Simulation summary

CoPdSi2 (P21), (001) surface, 13.8 Å film by DFT (LDA) → density of states at the Fermi level 0.390 states/eV per atom
Ag2 Ru1 (111) (Fm$\bar{3}$m, #225), 10.8 Å film by DFT (LDA) → density of states at the Fermi level 0.796 states/eV per atom, spin polarisation near the Fermi level -51.95 %, largest spin moment on one atom 1.602 μB
rock-salt AlAs (Fm-3m), (110) surface, 13.0 Å film by DFT-PBEsol → density of states at the Fermi level 0.273 states/eV per atom
WGeSi (I4mm), (110) surface, 7.0 Å film by r2SCAN+D3(BJ)-ATM → density of states at the Fermi level 0.616 states/eV per atom
Ca2InN (Cmcm), (001) surface, 7.5 Å film by DFT-PBE → density of states at the Fermi level 0.616 states/eV per atom
MnP-type nickel monosilicide by PW91 → density of states at the Fermi level 0.261 states/eV per atom
Nb1 S1 Se1 (P6$_3$mc, #186) by DFT (LDA) → density of states at the Fermi level 0.984 states/eV per atom
Co2 Mn1 (0001) (P$\bar{3}$m1, #164), 6.0 Å film by DFT (LDA) (remark: doubtful) → density of states at the Fermi level 1.483 states/eV per atom